r2SCAN, harmonic run on NaLa2AuO6 (sodium lanthanum gold oxide) (P2_1/c), element: Au finished: single-axis r.m.s. atomic displacement √⟨u²⟩ of Au at T = 298 K (r2SCAN meta-GGA) = 0.059 Å